Calculated properties

- diamond cubic Si (Fd-3m, cubic), Be<sub>Si</sub> center: DFT-r2SCAN (remark: this charge state isn't settled; may be far off, from a poor partition) Bader charge of the Be atom in charge state 0 1.46 e
- wz-GaN:Zn,Ge with 16.7% Zn and 16.7% Ge as percentages of all cation sites, cell and ions relaxed to zero stress, single Ga<sub>32</sub>Zn<sub>8</sub>Ge<sub>8</sub>N<sub>48</sub> SQS cell: DFT (LDA) (remark: not checked against measurements) k<sub>t</sub>^2 1.4 %
- isolated slab with 3 metal-atom layers built from bulk ferroelectric Pca21 Hf<sub>0.5</sub>Zr<sub>0.5</sub>O<sub>2</sub> in the (111) orientation, polarization along c, alternating Hf and Zr planes, 1×2 supercell, 1 O²⁻ moved from the negative to the positive surface per 91 Å² cell: one-shot HSE06 on r²SCAN+rVV10 orbitals and geometries (remark: not checked against measurements; the k-mesh can miss a band edge) depth of the bulk conduction band minimum below the vacuum level of the positive polar face 2.29 eV, E<sub>vac</sub> − E<sub>CBM</sub>(bulk) at the negative polar face 2.13 eV
- amorphous indium zinc oxide with an atomic In:Zn ratio of 1:2, O atom (bonded to 3 Zn; 3.07 Å from the defect) at interstitial H (charge -1; as a hydroxyl; nearest metals Zn at 2.5 Å, Zn at 2.5 Å, Zn at 2.7 Å, In at 2.9 Å and Zn at 3.1 Å): LAK on r²SCAN geometries (remark: such values missed their lab check; a learned potential made the glass; it may ionize in a larger cell; metals trap two of the electrons, and in HSE06 such forms are almost never as stable as charge +1; includes a lasting rearrangement of the glass) electric quadrupole coupling constant C_Q of the O-17 nucleus 3.90 MHz
- β-Si<sub>3</sub>N<sub>4</sub>, Si<sub>i</sub> center, total magnetic moment 1 μB for q = +1 and 0 μB for q = 0: DD-r²SCAN + one-dimensional multiphonon theory with HSE06 coupling (remark: the spin is unsure; other routes probably dominate; depends on where the coupling is taken; such values missed their lab check badly, and real capture can be far faster) electron-capture cross section of the +1 charge state at 300 K, direct multiphonon process 7e-23 cm²
- [Ti(C<sub>6</sub>H<sub>8</sub>N<sub>3</sub>O<sub>2</sub>)(OH)<sub>3</sub>] in aqueous solution, distorted octahedral, singlet, ligand bound by 1 amine N, 1 carboxyl O and 1 ring N, protonated at ring N; ligand, in any protonation state: L-histidinate: B3LYP-D4/C-PCM with no outer waters highest harmonic vibrational frequency 3816 cm⁻¹
- dissociative electron attachment to gas-phase CHI<sub>3</sub> yielding CHI<sub>2</sub>⁻ + I: PBE0-D3(BJ)//ωB97X-D3(BJ) (remark: not checked against measurements) thermochemical reaction threshold ΔE(0 K) 0.07 eV
- hydroxylated m-ZrO<sub>2</sub>(-111) with 4.5 bridging OH/nm², reaction O-H* + MoCl5 → O-MoCl4* + HCl, lateral cell area 1.33 nm², under 10 Pa of gas: transition-state theory on HSE06-D3(BJ)//r²SCAN+rVV10 (remark: r2SCAN+rVV10 missed its lab check on sticking probabilities; a lower path may exist; includes a rearrangement of the surface; with estimated vibrations) log10 of net reaction events per site per second at 150 °C, disregarding competing reactions -3.0, log10 of net reaction events per site per second at 250 °C, disregarding competing reactions 0.1, log10 of net reaction events per site per second at 350 °C, disregarding competing reactions 2.1, log10 of net reaction events per site per second at 450 °C, disregarding competing reactions 3.5
- clean (0001)-oriented α-Al<sub>2</sub>O<sub>3</sub> surface, C atom (in CH3; bonded to 3 H, and to Al of the surface; one of 2 alike) of reacted GaMe3 (split into CH3Ga (on O) and 2 × CH3 (on Al)), areal coverage of 0.73 per square nanometer: r²SCAN ΔSCF on r²SCAN+rVV10 geometries (remark: not checked against measurements; other products may be lower) shift in carbon 1s binding energy from that of carbon bonded to 3 H and Ga in trimethylgallium vapour -1.75 eV, initial-state part of the C 1s shift (relative to C bonded to 3 H and Ga in gaseous GaMe3) -1.06 eV, final-state (screening) part of the C 1s shift (relative to C bonded to 3 H and Ga in gaseous GaMe3) -0.69 eV
- amorphous InGaZnO_x (In/Ga/Zn molar ratio 1/3/2), In atom (neighbours O at 2.12, 2.13, 2.14 and 2.16 Å; nearest metal Zn at 2.77 Å; 2.59 Å from the defect) at an O vacancy holding one H (charge 0; as H on metal; the missing O was bonded to 1 In, 1 Ga and 2 Zn; nearest metals Ga at 1.6 Å, Zn at 1.9 Å, In at 2.6 Å, Zn at 2.6 Å and Zn at 3.6 Å): LAK on r²SCAN geometries (remark: not checked against measurements; a learned potential made the glass; it may ionize in a larger cell; the isotropic part lacks core polarization; this form is never the stable one in HSE06) A<sub>iso</sub>(¹¹⁵In) 1812 MHz, ¹¹⁵In A-tensor principal value (smallest by absolute value) 1747 MHz, middle eigenvalue of the In-115 hyperfine matrix (ordered by magnitude) 1753 MHz, largest-magnitude eigenvalue of the In-115 hyperfine matrix 1936 MHz
- HNMe2 adsorbed on bare AlN(10-10), associative (non-dissociative) adsorption at 1.08 nm⁻²: ωB97M-V//r²SCAN+rVV10 (remark: not checked against measurements) adsorption energy (negative if bound) -2.30 eV
- Si2N2O (Cmc21), B on Si's site next to interstitial H, charge +1, spin 1/2, about C1 symmetry, nucleus: N with 1 B at 1.64 Å and 2 Si at 1.80 to 1.82 Å, with the most spin: DFT-HSE06 principal component of A(¹⁴N) with the smallest absolute value -7.62 MHz, intermediate-magnitude principal value of the ¹⁴N hyperfine tensor -7.69 MHz, largest-magnitude principal component of the nitrogen-14 hyperfine interaction 103 MHz, core contribution to A<sub>iso</sub>(¹⁴N) -37.0 MHz
- In<sub>2</sub>O<sub>3</sub> in the amorphous phase, In atom (bonded to 6 O; 3.86 Å from the defect) at an O vacancy (charge +2; the missing O was bonded to 3 In; nearest metals In at 2.4 Å, In at 2.6 Å, In at 2.8 Å, In at 3.8 Å and In at 3.9 Å): DFT-r2SCAN (remark: not checked against measurements; a learned potential made the glass; without the cell's charged background, about 0.2 eV higher per unit of positive charge; with the core hole its sign may differ) initial-state In 1s binding energy relative to the average for indium in the defect-free film -0.24 eV, initial-state chemical shift of the In 1s XPS binding energy from the same atom's defect-free value -0.21 eV
- wurtzite GaN (P63mc), interstitial H, charge 0, spin 1/2, about C3v symmetry: r²SCAN on HSE06 geometries (remark: this charge is never the stable one) total gallium spin population 0.05 electrons, total hydrogen spin population 0.55 electrons, total nitrogen spin population 0.39 electrons
- BH<sub>3</sub> on Mo(110) with 5.3 preadsorbed Cl atoms per nm², supercell area of 1.12 nm²: rev-vdW-DF2 (remark: this method missed its lab check on clean surfaces) adsorption energy E<sub>ads</sub> (negative = bound) -2.37 eV, adsorption energy penalty vs. the clean surface (positive = weaker binding) 0.60 eV
- gaseous Se(iPr)2, name: diisopropylselenium: B2GP-PLYP-D3(BJ)//ωB97X-D3(BJ) (remark: not checked against measurements; the ion is at best metastable) adiabatic electron affinity (anion is a weakly bound complex of fragments) -0.48 eV, anion VDE (anion is a weakly bound complex of fragments) 1.99 eV
- orthorhombic Pca2₁ HfO<sub>2</sub>, stress-free, uniform polarization reversal with the polar and spacer layers swapping roles: r²SCAN+rVV10 (remark: another path to the same state is lower) volume per cation at the transition state 35.16 Å³, calculated energy band gap (at the transition state) 5.71 eV
- thermal NiSi ALD with the precursor [Ni(tmeda)Cl<sub>2</sub>] pulsed before the co-reactant SiH<sub>3</sub>CH<sub>3</sub> on the mixed Ni–Si termination of NiSi(111), doses: 10 Pa for 2 s then 100 Pa for 10 s, with 5 s purges, tmeda: tetramethylethylenediamine: a mean-field microkinetic model on optB88-vdW//rev-vdW-DF2 (worse than guessing on published processes) (remark: this model missed its lab check; growth from the precursor alone may be false; the model has no sink for the precursor's carbon, so any that stays limits growth; some by-products' volatility is assumed; no growth of NiSi; that may be false, as this functional puts deposition too far uphill) net per-cycle Ni growth at 100 °C 0.00 atoms/nm², net per-cycle Si growth at 100 °C 0.00 atoms/nm²
- EtOH adsorbed on fluorinated rutile SnO2(110), with 4.7 terminal F and 4.7 bridging F per nm², associative (non-dissociative) adsorption at 0.78 nm⁻²: r²SCAN+rVV10 (remark: not checked against measurements; depends on the slab's thickness) adsorption energy (negative if bound) -0.96 eV
- the Al adatom on Al/Cu-terminated θ-CuAl2(101), top atoms shifted to the lowest form found in the cut's own cell: PBEsol + transition-state theory with r²SCAN vibrations (remark: the same calculation in r2SCAN missed its lab check on pure metals' adatoms; this form of the face wouldn't be stable in equilibrium; the path runs obliquely to this direction) log₁₀(D<sub>∥</sub> / cm² s⁻¹) of the defect at 300 °C, parallel to [-1-11] -6.2, lg(δD) for surface mass transport parallel to [-1-11], δD in cm³/s, T = 100 °C, stoichiometric crystal -24.7, lg(δD) for surface mass transport parallel to [-1-11], δD in cm³/s, T = 300 °C, stoichiometric crystal -19.0, lg(δD) for surface mass transport parallel to [-1-11], δD in cm³/s, T = 400 °C, stoichiometric crystal -17.4
- a-InGaZnO<sub>4</sub> obtained at a quenching rate of 3 K ps⁻¹, In atom (bonded to 6 O at 2.15 to 2.34 Å), melt-quench model no. 4, without defects: DFT-r2SCAN (remark: such values missed their lab check, which had only other elements; a learned potential made the glass; the sign means little, as η is near 1) nuclear quadrupole interaction constant C_Q(¹¹⁵In) 110 MHz, η (EFG) 0.93
- clean W(100), one impact of a neutral 25 eV He atom, incident along the normal, on a line that passes 0.53 Å from W at the top and 1.73 Å from W 1.5 Å below the top, slab at 0 K: r²SCAN molecular dynamics (remark: one trajectory, not a mean) final kinetic energy of the remaining atoms after 93 fs 0.47 eV, ΔPE at the last time step (93 fs) 0.78 eV, total energy absorbed by the damping that represents the bulk at the final time of 93 fs 0.02 eV
- gas-phase reaction Mg(acac)2(NH3) → Mg(acac)2 + NH3, acac: acetylacetonato: a collision-limit estimate on ωB97M-V//PBE0-D3(BJ) (remark: not checked against measurements) log10 of an upper bound on the high-pressure rate constant in s⁻¹ at 200 °C 10.3, log10 of an upper bound on the high-pressure rate constant in s⁻¹ at 300 °C 11.3, log10 of an upper bound on the high-pressure rate constant in s⁻¹ at 400 °C 12.0
- amorphous indium gallium oxide with an atomic In:Ga ratio of 1:1, O atom (neighbours In at 2.04 Å (which has 6 O), In at 2.14 Å (5 O), In at 2.15 Å (7 O); 3.4 Å from the defect) at an O vacancy (charge 0; the missing O was bonded to 1 In and 2 Ga; nearest metals Ga at 1.4 Å, Ga at 1.6 Å, In at 2.6 Å, In at 3.8 Å and In at 3.9 Å), broadening = 1 eV, energy calibrated to expt. ZnO peak: LAK with a full core hole on r²SCAN geometries (remark: such values missed their lab check; a learned potential made the glass) X-ray absorption onset E<sub>onset</sub> at the O K edge (0.25 Mb criterion) 531.25 eV, centroid energy of the O K-edge absorption spectrum between 528 and 548 eV 538.41 eV, O K-edge NEXAFS peak position (1st of 5) 533.3 eV, energy position of oxygen K-edge XANES peak 2 of 5 538.2 eV, O K-edge XANES peak position (peak 3 of 5) 540.2 eV, X-ray absorption peak energy E<sub>p</sub> (O K edge, 4th of 5 peaks) 543.2 eV
- clean Rh(111), Br atom (bonded to 3 Rh of the surface; one of 3 alike) of reacted SiBr4 (split into BrSi (on Rh) and 3 × Br (on Rh)), areal coverage of 1.01 per square nanometer: r²SCAN on r²SCAN+rVV10 geometries (remark: other products may be lower) Q<sub>Bader</sub> of Br (ground state) -0.27 e, QTAIM charge of Br in the presence of the core hole, including the hole's charge 0.07 e, adsorbate's uptake of Bader electrons in response to core ionisation (overstates the charge transfer) 0.73, CLS_max − CLS_min for Br 3d5/2 over like atoms (initial state) 0.11 eV
- the reaction SiClF3* → SiClF2* + F* on Si-terminated NbSi2(10-12): optB88-vdW//rev-vdW-DF2 (remark: not checked against measurements) reaction energy with each species adsorbed separately -0.33 eV
- the gas-phase ion-pair formation e⁻ + Mn(iPr-amd) → Mn⁺ + iPr-amd⁻ + e⁻, iPr-amd: N,N'-diisopropylacetamidinato: B2GP-PLYP-D3(BJ)//ωB97X-D3(BJ) (remark: not checked against measurements) thermochemical reaction threshold ΔE(0 K) 8.21 eV
- reaction Sc(cyclo[CCHCHCHCH])* → Sc* + cyclo[CCHCHCHCH]* on Al/Sc-terminated Al3Sc(111) precovered with 10.3 N per nm², supercell area of 1.16 nm²: optB88-vdW//rev-vdW-DF2 (remark: the same calculation in rev-vdW-DF2 missed its lab check on clean surfaces' barriers; the barrier may be far too high, as the path may not begin at the reactant's lowest pose; the saddle has no imaginary mode on a rigid slab; the surface itself rearranges; the layer rearranges into a higher form than its reference, and a lower one may exist; may include a further rebuilding of the surface) coverage-induced shift of the transition-state energy from its clean-surface value, both relative to the gas phase -2.25 eV
- gaseous WF6(NMe3), name: hexafluoro(trimethylamine)tungsten: B2GP-PLYP-D3(BJ)//ωB97X-D3(BJ) (remark: not checked against measurements) IE_v 11.27 eV, adiabatic ionization energy (cation is a weakly bound complex of fragments) 7.97 eV, EA (vertical) 1.54 eV, adiabatic electron affinity (anion is a weakly bound complex of fragments) 2.68 eV, anion VDE (anion is a weakly bound complex of fragments) 3.60 eV
- gas-phase dissociative ionization e⁻ + Mo(EtCp)(CO)2 → Mo(CO)2 + EtCp⁺ + 2 e⁻: B2GP-PLYP-D3(BJ)//ωB97X-D3(BJ) (remark: not checked against measurements; a ground state's spin is unsure) thermochemical reaction threshold ΔE(0 K) 12.46 eV
- TiN(111) ending in a complete oxygen layer at the would-be nitrogen sites, with every third O atom bonded to H, bis(ethylcyclopentadienyl)ruthenium adsorbed on a full inhibitor layer of trimethoxy(propyl)silane (bound by Si(nPr)(OMe)3 + H* → SiC5H13O2* + CH4O; 1.8 per nm²), surface cell area 1.62 nm²: transition-state theory on r²SCAN+rVV10 (remark: not checked against measurements; with estimated vibrations) Arrhenius parameter E<sub>a</sub> of molecular desorption at 250 °C 0.73 eV, log10 of the prefactor of molecular desorption in s⁻¹ at 250 °C 18.2, log10 of the molecular desorption rate constant in s⁻¹ at 150 °C 9.6, log10 of the molecular desorption rate constant in s⁻¹ at 250 °C 11.2, log10 of the molecular desorption rate constant in s⁻¹ at 350 °C 12.3
- amorphous indium gallium oxide with an atomic In:Ga ratio of 3:1, O atom (of a hydroxyl; neighbours In at 2.12 Å (which has 5 O), In at 2.23 Å (6 O), In at 2.25 Å (6 O); H at 0.984 Å; 0.98 Å from the defect) at interstitial H (charge -1; as a hydroxyl; nearest metals In at 2.6 Å, In at 2.6 Å, In at 2.6 Å, In at 2.8 Å and In at 3.1 Å): LAK ΔSCF on r²SCAN geometries (remark: a learned potential made the glass; it may ionize in a larger cell; metals trap two of the electrons, and in HSE06 such forms are almost never as stable as charge +1; includes a lasting rearrangement of the glass; without the cell's charged background, about 0.2 eV higher per unit of positive charge) O 1s BE shift vs. mean O BE of the defect-free film 1.29 eV